Relaxed structures from a DFT study of Ga on As's site near the interface of Al2O3 on cation-terminated In0.5Ga0.5As(001)

They can include metastable forms and reference structures, such as a clean host or a free molecule. Learned potentials proposed many of the starting structures, and made any amorphous part.

A periodic cell (Al58As47Ga29H2In28O98, charge +2), relaxed in HSE06:
262
Lattice="11.849 0 0 0 11.7451 0 0.4268 0.5867 31.418" pbc="T T T"
Ga 9.133 3.202 0.018
O 7.886 10.615 0.115
Ga 2.643 3.267 0.235
In 11.402 6.676 0.293
In 6.133 0.025 0.461
Ga 2.966 9.177 0.847
Ga 8.748 9.151 0.823
As 7.535 1.979 1.527
As 4.299 4.742 1.487
As 10.291 4.706 1.631
As 7.414 7.268 1.684
As 1.496 7.546 1.845
As 1.628 1.579 1.851
As 4.541 10.529 2.092
As 9.757 10.414 2.689
Ga 9.023 0.887 3.099
In 0.057 3.238 3.103
In 5.81 3.309 3.085
Ga 8.828 5.955 3.194
Ga 3.033 6.068 3.163
Ga 3.036 0.254 3.37
In 6.031 8.688 3.392
In 0.05 9.028 3.507
Ga 7.826 10.381 4.331
As 1.714 4.56 4.621
As 4.466 1.729 4.7
As 7.487 4.566 4.699
As 10.294 7.351 4.71
As 10.358 1.935 4.78
As 4.257 7.479 4.769
As 1.694 10.521 4.815
In 6.276 0.227 5.935
In 11.874 0.259 6.152
Ga 3.044 3.129 6.18
In 0.147 5.979 6.193
In 5.925 6.032 6.183
Ga 8.905 3.249 6.263
Ga 3.057 9.051 6.266
Ga 9.148 8.609 6.451
As 4.548 10.577 7.511
As 1.644 1.694 7.631
As 1.651 7.562 7.647
As 10.242 10.488 7.561
As 7.593 1.698 7.655
As 4.356 4.594 7.671
As 10.34 4.635 7.701
As 7.49 7.463 7.739
Ga 3.092 0.227 9.032
Ga 8.927 0.216 9.134
In 5.977 3.15 9.135
Ga 3.019 6.097 9.123
In 11.894 9.025 9.113
In 5.954 9.091 9.142
In 11.923 3.136 9.167
Ga 8.977 6.06 9.192
As 1.67 10.531 10.499
As 10.332 1.648 10.595
As 4.386 1.684 10.572
As 7.582 4.619 10.601
As 1.642 4.669 10.584
As 4.405 7.542 10.572
As 10.324 7.565 10.602
As 7.588 10.499 10.598
Ga 3.02 3.194 12.011
Ga 8.98 3.171 12.047
Ga 2.984 9.009 11.971
In 6.029 0.276 12.06
In 6.031 6.123 12.1
In 11.933 6.118 12.121
Ga 8.947 9.017 12.067
In 11.954 11.954 12.083
As 4.374 10.479 13.361
As 1.642 1.794 13.49
As 7.608 1.777 13.515
As 4.403 4.627 13.489
As 10.346 4.614 13.549
As 10.321 10.461 13.502
As 1.653 7.634 13.56
As 7.633 7.567 13.59
Ga 3.068 12.002 14.767
Ga 3.051 6.105 14.941
In 5.974 9.13 14.909
Ga 8.994 12.013 14.904
In 5.959 3.184 15.027
In 11.928 3.207 15.115
Ga 9.011 6.046 15.078
In 11.806 8.986 15.089
As 1.597 10.699 16.224
As 4.503 1.458 16.342
As 7.455 10.749 16.309
As 4.497 7.55 16.38
As 10.367 1.577 16.492
As 7.631 4.539 16.53
As 1.762 4.7 16.488
As 10.384 7.421 16.68
Ga 2.905 9.05 17.415
Ga 8.764 9.101 17.504
Ga 3.079 2.908 17.64
In 6.42 6.449 17.802
In 0.426 0.504 18.021
Ga 8.871 2.814 18.007
O 1.526 8.007 18.152
In 6.1 0.39 18.293
In 0.507 6.196 18.306
O 7.379 8.164 18.39
O 1.623 2.135 18.584
O 7.852 1.495 18.931
O 4.348 3.345 18.943
H 9.647 3.715 19.007
O 2.843 10.018 19.083
O 8.772 10.159 19.114
O 3.39 6.036 19.511
O 4.363 0.715 19.596
Al 1.373 8.989 19.591
O 5.757 10.274 19.663
O 0.745 4.641 19.757
Al 4.592 4.849 19.79
O 6.083 5.841 19.785
Al 7.242 9.306 19.756
O 11.532 9.359 19.842
O 11.664 11.785 19.936
Al 1.178 2.974 20.071
Al 10.213 10.653 20.125
Al 4.065 10.801 20.138
O 11.824 6.98 20.462
Al 4.406 2.262 20.575
Al 8.044 1.493 20.754
O 11.496 2.518 20.816
O 6.308 2.226 20.902
O 2.296 8.335 20.948
Al 3.129 6.829 20.993
O 9.603 0.505 21.116
O 2.629 2.951 21.085
Al 0.495 5.535 21.24
O 7.226 8.225 21.193
Al 6.231 6.728 21.348
Al 11.042 8.361 21.335
O 4.784 4.039 21.374
O 9.623 9.556 21.408
O 8.604 3.116 21.493
Al 11.454 0.86 21.618
O 3.222 10.639 21.786
Al 10.332 3.305 21.934
Al 6.749 3.71 21.901
O 7.382 11.958 21.936
O 2.156 5.679 21.988
O 4.586 6.948 21.977
O 4.343 1.214 22.166
O 11.002 4.927 22.227
O 6.969 5.46 22.347
O 1.28 0.942 22.376
Al 3.105 4.102 22.427
O 9.933 7.411 22.466
Al 8.532 8.573 22.491
O 0.372 9.069 22.524
Al 2.189 9.27 22.459
Al 6.022 1.123 22.607
Al 9.017 11.517 22.806
Al 2.906 12.127 22.8
O 10.899 11.466 23.026
O 11.048 2.345 23.247
O 6.563 2.727 23.356
Al 10.33 6.051 23.476
O 1.649 3.766 23.609
O 2.921 8.12 23.621
O 4.189 4.784 23.686
O 8.594 9.984 23.665
Al 1.075 2.081 23.773
Al 3.85 6.587 23.782
O 7.641 7.714 23.835
Al 11.844 10.248 23.807
O 8.876 1.188 23.962
Al 7.331 6.01 24.025
O 1.828 10.35 24.055
O 9 5.203 24.23
O 2.836 1.299 24.343
O 6.202 0.501 24.387
O 11.793 6.381 24.442
Al 7.371 1.81 24.596
Al 1.23 5.131 24.718
O 5.312 6.83 24.732
Al 10.357 1.703 24.886
Al 2.443 9.003 25.076
Al 8.221 8.967 25.093
O 12.131 1.481 25.228
Al 5.081 4.696 25.218
O 6.846 4.816 25.235
O 11.075 9.593 25.25
O 2.672 5.964 25.256
O 6.401 9.578 25.404
O 9.515 7.599 25.547
Al 8.581 4.169 25.688
Al 11.446 7.799 25.688
Al 3.741 1.492 25.85
O 10.273 3.378 25.778
O 4.667 3.062 25.946
Al 5.436 8.187 25.875
Al 6.118 11.257 25.852
O 7.867 2.548 26.072
O 1.292 8.341 26.204
O 3.769 8.796 26.198
O 9.799 0.526 26.279
O 1.069 4.345 26.31
O 4.623 11.85 26.553
O 8.64 9.724 26.701
Al 10.332 10.535 26.702
Al 0.781 1.095 26.831
O 4.576 5.389 26.893
Al 2.654 5.149 27.005
Al 9.413 6.693 27.046
O 2.442 1.523 27.096
Al 11.452 3.709 27.073
O 11.175 6.633 27.061
O 6.609 7.506 27.076
O 12.127 11.232 27.101
O 8.779 5.07 27.234
O 6.989 12.07 27.219
Al 8.503 1.29 27.34
Al 2.635 8.128 27.568
Al 4.903 3.697 27.696
O 11.608 2.123 27.884
O 1.952 6.49 27.991
Al 7.671 8.858 28.026
Al 5.634 6.352 28.09
O 3.155 3.85 28.193
O 10.854 9.507 28.249
Al 5.448 12.155 28.338
O 6.319 4.628 28.442
Al 12.137 6.27 28.45
O 4.198 7.596 28.377
O 4.96 2.136 28.46
O 8.896 2.679 28.526
O 8.902 7.496 28.468
O 6.115 9.725 28.477
Al 0.395 10.463 28.641
Al 3.141 2.006 28.698
Al 8.06 4.225 28.661
O 11.762 4.558 28.676
O 1.99 9.563 28.687
O 9.256 12.069 28.819
O 3.744 11.942 29.148
Al 10.531 1.491 29.194
Al 5.228 8.563 29.414
Al 10.016 8.516 29.47
O 8.462 9.516 29.547
O 6.18 7.09 29.731
O 11.457 7.237 29.708
Al 3.089 10.482 29.732
O 1.774 2.197 29.849
Al 8.077 11.179 29.755
O 11.759 11.819 29.779
O 6.53 12.062 29.841
Al 0.65 3.578 29.968
O 8.337 4.756 30.377
O 10.913 2.723 30.55
O 4.214 9.378 30.582
H 4.14 3.153 30.75
O 1.486 4.615 31.094
O 10.447 8.873 31.237
O 2.207 10.801 31.235
In 1.102 0.798 31.302
In 6.883 6.097 31.359

A periodic cell (Al58As47Ga29H2In28O98, charge +1, net moment 1 μB), relaxed in HSE06:
262
Lattice="11.849 0 0 0 11.7451 0 0.4268 0.5867 31.418" pbc="T T T"
In 0.494 0.116 0.028
Ga 9.111 3.166 0.038
O 7.88 10.602 0.116
Ga 2.671 3.289 0.199
In 11.421 6.644 0.261
In 6.159 0.059 0.462
Ga 2.939 9.173 0.836
Ga 8.97 9.294 0.842
As 4.395 4.734 1.502
As 7.673 1.862 1.604
As 10.275 4.729 1.636
As 1.693 1.66 1.815
As 1.547 7.488 1.823
As 7.515 7.482 1.758
As 10.546 10.818 1.9
As 4.473 10.604 2.032
In 5.979 3.304 3.037
In 0.091 3.262 3.075
Ga 9.054 0.529 3.214
Ga 3.111 6.077 3.157
Ga 8.895 6.081 3.215
In 0.09 9.139 3.301
Ga 3.005 0.305 3.364
In 6.007 8.921 3.385
Ga 7.916 10.481 4.442
As 4.455 1.826 4.641
As 1.705 4.646 4.618
As 10.401 1.913 4.701
As 7.538 4.644 4.688
As 4.316 7.546 4.744
As 10.301 7.585 4.664
As 1.689 10.544 4.801
Ga 8.972 3.26 6.149
In 0.108 6.119 6.126
In 11.892 0.312 6.152
Ga 3.029 3.221 6.174
In 5.972 6.11 6.172
Ga 3.011 9.045 6.213
In 5.819 0.454 6.347
Ga 8.967 8.959 6.263
As 1.681 1.73 7.632
As 7.675 1.712 7.628
As 10.352 4.68 7.633
As 10.329 10.533 7.62
As 4.404 4.644 7.654
As 7.568 7.547 7.682
As 1.657 7.578 7.66
As 4.415 10.483 7.673
Ga 8.996 0.216 9.141
Ga 3.032 0.268 9.122
In 6.011 3.184 9.118
In 11.936 3.195 9.117
Ga 3.043 6.116 9.115
Ga 8.994 6.113 9.123
In 11.912 9.053 9.119
In 6.024 9.049 9.17
As 4.417 1.721 10.577
As 10.355 1.708 10.585
As 1.658 4.691 10.578
As 7.62 4.659 10.574
As 4.416 7.554 10.59
As 10.34 7.577 10.596
As 1.653 10.539 10.564
As 7.612 10.529 10.605
Ga 3.032 3.221 12.011
Ga 8.995 3.205 12.038
Ga 3.006 9.028 11.994
In 11.938 0.247 12.098
In 6.046 0.295 12.062
In 6.045 6.124 12.093
In 11.943 6.138 12.111
Ga 8.964 9.028 12.059
As 4.396 10.499 13.374
As 1.656 1.815 13.495
As 7.626 1.803 13.512
As 4.416 4.643 13.498
As 10.32 10.478 13.512
As 10.362 4.635 13.555
As 1.663 7.643 13.567
As 7.646 7.576 13.586
Ga 3.076 12.016 14.77
Ga 8.995 0.284 14.909
Ga 3.058 6.118 14.948
In 5.99 9.135 14.909
In 5.97 3.194 15.029
In 11.936 3.221 15.118
Ga 9.022 6.062 15.08
In 11.813 8.999 15.088
As 1.605 10.709 16.227
As 4.51 1.47 16.346
As 7.46 10.76 16.316
As 4.506 7.562 16.385
As 10.373 1.59 16.497
As 7.641 4.549 16.533
As 1.769 4.71 16.497
As 10.393 7.435 16.684
Ga 2.909 9.057 17.419
Ga 8.768 9.108 17.505
Ga 3.08 2.913 17.644
In 6.422 6.451 17.807
In 0.424 0.505 18.026
Ga 8.874 2.82 18.013
O 1.532 8.012 18.155
In 6.099 0.393 18.296
In 0.514 6.199 18.319
O 7.383 8.168 18.389
O 1.625 2.135 18.587
O 7.854 1.497 18.93
O 4.349 3.343 18.947
H 9.646 3.721 19.017
O 2.844 10.022 19.089
O 8.772 10.163 19.116
O 3.385 6.029 19.516
O 4.361 0.711 19.598
Al 1.378 8.993 19.594
O 5.757 10.271 19.667
O 0.744 4.634 19.764
Al 4.591 4.845 19.797
O 6.079 5.839 19.787
Al 7.243 9.305 19.759
O 11.533 9.352 19.842
O 11.667 11.779 19.94
Al 1.177 2.968 20.077
Al 10.215 10.648 20.13
Al 4.067 10.8 20.146
O 11.82 6.968 20.461
Al 4.406 2.256 20.582
Al 8.041 1.485 20.755
O 11.493 2.511 20.817
O 6.304 2.217 20.899
O 2.298 8.329 20.947
Al 3.125 6.82 21
O 9.601 0.496 21.113
O 2.629 2.943 21.088
Al 0.488 5.524 21.248
O 7.222 8.216 21.189
Al 11.04 8.349 21.334
O 4.782 4.03 21.378
Al 6.227 6.72 21.356
O 9.62 9.539 21.4
O 8.6 3.106 21.494
Al 11.451 0.855 21.628
O 3.222 10.631 21.792
Al 10.327 3.293 21.939
Al 6.743 3.696 21.908
O 7.378 11.943 21.926
O 2.15 5.67 21.991
O 4.582 6.935 21.981
O 4.34 1.202 22.17
O 10.991 4.917 22.23
O 6.963 5.446 22.348
O 1.28 0.934 22.38
Al 3.099 4.092 22.436
O 9.929 7.397 22.462
Al 8.528 8.557 22.486
O 0.372 9.054 22.518
Al 2.189 9.26 22.464
Al 6.019 1.101 22.614
Al 9.013 11.502 22.804
Al 2.903 12.117 22.812
O 10.897 11.444 23.013
O 11.042 2.325 23.243
O 6.56 2.704 23.356
Al 10.314 6.04 23.485
O 1.638 3.755 23.605
O 2.915 8.108 23.623
O 4.187 4.767 23.692
O 8.583 9.968 23.654
Al 1.072 2.069 23.781
Al 3.838 6.571 23.797
O 7.632 7.696 23.824
Al 11.84 10.229 23.804
O 8.876 1.169 23.953
Al 7.315 5.994 24.032
O 1.823 10.336 24.054
O 8.984 5.187 24.233
O 6.208 0.474 24.381
O 2.828 1.292 24.352
O 11.785 6.368 24.435
Al 7.372 1.785 24.595
Al 1.218 5.118 24.72
O 5.305 6.818 24.736
Al 10.344 1.695 24.9
Al 2.431 8.986 25.082
Al 8.205 8.951 25.084
O 12.121 1.472 25.228
Al 5.067 4.68 25.237
O 6.83 4.799 25.237
O 2.662 5.95 25.248
O 11.057 9.567 25.23
O 6.385 9.56 25.394
O 9.504 7.578 25.54
Al 8.566 4.155 25.702
Al 11.433 7.781 25.692
O 10.266 3.372 25.78
Al 3.725 1.482 25.873
Al 5.423 8.173 25.886
Al 6.112 11.241 25.859
O 4.647 3.051 25.961
O 7.865 2.532 26.058
O 1.276 8.324 26.202
O 3.755 8.774 26.203
O 9.783 0.516 26.28
O 1.062 4.324 26.305
O 4.613 11.834 26.543
O 8.624 9.713 26.678
Al 10.317 10.519 26.684
Al 0.769 1.068 26.831
O 4.556 5.376 26.904
Al 2.644 5.123 27.011
O 11.163 6.591 27.047
Al 9.401 6.673 27.043
O 2.424 1.502 27.113
Al 11.448 3.685 27.081
O 6.594 7.49 27.08
O 12.124 11.196 27.052
O 8.748 5.064 27.24
O 6.979 12.067 27.215
Al 8.49 1.297 27.362
Al 2.627 8.111 27.58
Al 4.876 3.683 27.724
O 11.59 2.092 27.87
O 1.946 6.471 27.978
Al 7.657 8.856 28.016
Al 5.62 6.347 28.115
O 3.125 3.827 28.204
O 10.846 9.477 28.206
Al 5.44 12.138 28.348
Al 12.134 6.23 28.438
O 4.189 7.582 28.392
O 6.092 9.724 28.445
O 4.937 2.118 28.468
O 8.826 2.69 28.525
O 6.288 4.63 28.463
O 8.887 7.485 28.455
Al 0.39 10.433 28.601
Al 3.109 1.969 28.74
Al 8.031 4.239 28.694
O 11.774 4.518 28.678
O 1.984 9.546 28.676
O 9.249 12.079 28.828
O 3.74 11.92 29.136
Al 10.582 1.427 29.211
Al 10.009 8.498 29.444
Al 5.217 8.577 29.412
O 8.461 9.523 29.503
O 6.187 7.117 29.745
O 11.463 7.212 29.674
Al 3.054 10.488 29.742
O 11.773 11.786 29.711
Al 8.077 11.175 29.767
O 6.526 12.05 29.842
O 1.752 2.14 29.913
Al 0.659 3.541 29.993
O 8.339 4.78 30.405
O 10.908 2.696 30.548
O 4.2 9.389 30.571
H 4.173 3.244 30.676
O 1.502 4.633 31.068
O 10.443 8.813 31.183
O 2.177 10.796 31.237
In 6.961 6.224 31.413

A periodic cell (Al58As47Ga29H2In28O98, charge +1, net moment 1 μB), relaxed in HSE06:
262
Lattice="11.849 0 0 0 11.7451 0 0.4268 0.5867 31.418" pbc="T T T"
Ga 9.112 3.191 0.052
O 7.859 10.604 0.13
Ga 2.637 3.278 0.259
In 11.376 6.679 0.309
In 6.116 0.036 0.469
Ga 2.913 9.169 0.838
Ga 8.765 9.174 0.871
As 4.295 4.761 1.488
As 7.526 1.959 1.556
As 10.264 4.714 1.643
As 7.416 7.302 1.729
As 1.603 1.595 1.861
As 1.478 7.537 1.857
As 4.465 10.556 2.045
As 9.841 10.477 2.634
In 11.872 3.241 3.12
In 5.807 3.32 3.079
Ga 8.845 5.987 3.238
Ga 3.037 6.08 3.178
Ga 8.811 0.805 3.289
Ga 2.999 0.257 3.385
In 5.992 8.808 3.353
In 11.865 9.012 3.518
Ga 7.962 10.271 4.395
As 1.725 4.551 4.621
As 4.47 1.724 4.683
As 7.491 4.564 4.706
As 10.345 1.915 4.782
As 10.313 7.336 4.758
As 4.288 7.506 4.758
As 1.676 10.509 4.825
In 6.322 0.225 5.854
In 11.864 0.256 6.18
Ga 3.068 3.128 6.171
In 0.174 5.981 6.195
In 5.959 6.067 6.188
Ga 8.999 8.809 6.247
Ga 8.929 3.248 6.266
Ga 3.073 9.06 6.259
As 4.587 10.585 7.485
As 1.669 1.694 7.625
As 7.611 1.675 7.636
As 10.29 10.465 7.601
As 4.385 4.603 7.656
As 10.362 4.638 7.703
As 7.553 7.5 7.7
As 1.681 7.561 7.652
Ga 3.124 0.224 9.013
Ga 8.97 0.202 9.109
In 6.003 3.144 9.107
Ga 3.047 6.095 9.115
In 11.919 9.028 9.108
In 5.989 9.075 9.1
In 11.943 3.134 9.157
Ga 8.991 6.09 9.153
As 1.707 10.525 10.496
As 10.349 1.649 10.591
As 4.411 1.688 10.561
As 7.611 4.623 10.573
As 1.664 4.667 10.579
As 4.434 7.547 10.562
As 10.347 7.564 10.599
As 7.606 10.496 10.581
In 6.052 0.27 12.039
Ga 3.04 3.191 12
Ga 8.996 3.175 12.028
Ga 3.014 9.01 11.963
Ga 8.964 9.018 12.047
In 6.055 6.115 12.074
In 11.949 6.117 12.106
In 11.978 11.949 12.062
As 4.399 10.479 13.36
As 1.661 1.788 13.484
As 7.627 1.776 13.504
As 4.424 4.629 13.48
As 10.363 4.612 13.544
As 10.339 10.461 13.492
As 1.673 7.631 13.552
As 7.651 7.562 13.579
Ga 3.084 11.996 14.761
Ga 3.067 6.102 14.93
In 5.994 9.121 14.898
Ga 9.009 12.011 14.891
In 5.977 3.18 15.012
In 11.942 3.2 15.101
Ga 9.025 6.044 15.067
In 11.821 8.982 15.073
As 1.609 10.696 16.221
As 4.513 1.462 16.339
As 7.47 10.746 16.304
As 4.508 7.549 16.377
As 10.376 1.577 16.488
As 7.643 4.536 16.526
As 1.774 4.697 16.48
As 10.396 7.422 16.674
Ga 2.912 9.045 17.413
Ga 8.773 9.098 17.5
Ga 3.084 2.908 17.636
In 6.428 6.443 17.797
In 0.43 0.502 18.015
Ga 8.878 2.812 18.001
O 1.536 8.001 18.156
In 6.104 0.388 18.28
In 0.51 6.19 18.292
O 7.39 8.158 18.39
O 1.63 2.132 18.586
O 7.855 1.494 18.929
O 4.349 3.344 18.946
H 9.653 3.705 19.011
O 2.848 10.014 19.086
O 8.776 10.156 19.115
O 3.392 6.034 19.516
O 4.369 0.711 19.598
Al 1.379 8.986 19.59
O 5.76 10.267 19.663
O 0.746 4.64 19.755
Al 4.595 4.848 19.791
O 6.085 5.84 19.785
Al 7.246 9.302 19.751
O 11.538 9.359 19.845
O 11.665 11.784 19.934
Al 1.18 2.973 20.07
Al 10.216 10.65 20.124
Al 4.07 10.798 20.137
O 11.823 6.979 20.465
Al 4.409 2.26 20.574
Al 8.045 1.491 20.75
O 11.499 2.516 20.82
O 6.309 2.225 20.903
Al 3.129 6.828 20.996
O 2.297 8.333 20.951
O 9.604 0.503 21.115
O 2.63 2.95 21.087
Al 0.494 5.533 21.237
O 7.228 8.223 21.191
Al 6.231 6.726 21.349
Al 11.044 8.358 21.336
O 4.785 4.038 21.376
O 9.626 9.551 21.407
O 8.605 3.114 21.494
Al 11.455 0.856 21.616
O 3.222 10.64 21.788
Al 10.333 3.301 21.937
Al 6.749 3.707 21.902
O 7.383 11.956 21.933
O 2.154 5.677 21.989
O 4.587 6.947 21.979
O 4.344 1.215 22.168
O 11.001 4.925 22.226
O 6.97 5.457 22.347
O 1.279 0.941 22.378
Al 3.103 4.1 22.43
O 9.933 7.408 22.468
Al 8.531 8.57 22.489
O 0.371 9.065 22.528
Al 2.187 9.271 22.461
Al 6.023 1.12 22.608
Al 9.017 11.515 22.806
Al 2.906 12.129 22.801
O 10.899 11.461 23.022
O 11.046 2.344 23.252
O 6.565 2.722 23.357
Al 10.328 6.047 23.477
O 1.645 3.763 23.611
O 2.918 8.12 23.622
O 4.187 4.783 23.688
O 8.59 9.981 23.662
Al 1.071 2.078 23.778
Al 3.844 6.586 23.787
O 7.636 7.71 23.832
Al 11.84 10.244 23.811
O 8.876 1.183 23.962
Al 7.333 6.005 24.025
O 1.824 10.349 24.057
O 8.997 5.198 24.231
O 2.832 1.301 24.344
O 6.204 0.495 24.384
O 11.788 6.376 24.445
Al 7.371 1.804 24.598
Al 1.225 5.127 24.723
O 5.302 6.829 24.74
Al 10.351 1.704 24.895
Al 2.436 9 25.078
Al 8.212 8.964 25.092
O 12.126 1.475 25.231
Al 5.075 4.704 25.226
O 6.841 4.817 25.236
O 2.666 5.962 25.256
O 11.067 9.59 25.251
O 6.39 9.574 25.4
O 9.507 7.595 25.549
Al 8.576 4.169 25.697
Al 11.437 7.796 25.693
O 10.27 3.381 25.781
Al 3.734 1.496 25.857
O 4.66 3.065 25.947
Al 5.426 8.186 25.885
Al 6.11 11.254 25.852
O 7.865 2.547 26.069
O 1.283 8.336 26.2
O 3.76 8.796 26.201
O 9.789 0.526 26.283
O 1.063 4.341 26.313
O 4.613 11.848 26.546
O 8.629 9.724 26.695
Al 10.322 10.534 26.707
Al 0.771 1.093 26.839
O 4.568 5.391 26.898
Al 2.646 5.148 27.014
O 2.433 1.525 27.099
Al 11.446 3.71 27.082
O 11.166 6.632 27.067
Al 9.404 6.695 27.055
O 6.603 7.503 27.079
O 12.117 11.23 27.104
O 8.771 5.071 27.241
O 6.98 12.072 27.213
Al 8.494 1.291 27.35
Al 2.624 8.128 27.573
Al 4.896 3.696 27.701
O 11.592 2.12 27.883
O 1.939 6.49 27.992
Al 7.656 8.865 28.026
Al 5.629 6.352 28.101
O 3.149 3.849 28.196
O 10.839 9.508 28.25
Al 5.441 12.149 28.343
O 6.312 4.628 28.442
O 4.189 7.592 28.376
O 4.951 2.132 28.455
O 8.88 2.683 28.524
Al 12.126 6.272 28.463
O 8.889 7.501 28.471
O 6.087 9.725 28.461
Al 3.13 2.006 28.709
Al 8.052 4.231 28.68
O 11.757 4.556 28.68
O 1.977 9.563 28.676
Al 12.229 10.464 28.65
O 9.244 12.075 28.828
O 3.735 11.941 29.144
Al 10.526 1.491 29.205
Al 5.213 8.566 29.416
Al 9.998 8.523 29.479
O 8.443 9.526 29.531
O 6.172 7.098 29.736
O 11.444 7.243 29.713
Al 3.071 10.485 29.727
O 1.754 2.19 29.847
Al 8.071 11.185 29.777
O 11.743 11.823 29.779
O 6.522 12.062 29.84
Al 0.639 3.577 29.984
O 8.327 4.756 30.393
O 10.9 2.725 30.554
O 4.189 9.378 30.574
H 4.114 3.148 30.758
O 1.484 4.621 31.091
O 10.422 8.877 31.237
O 2.162 10.792 31.211
In 1.075 0.8 31.323
In 6.893 6.132 31.388
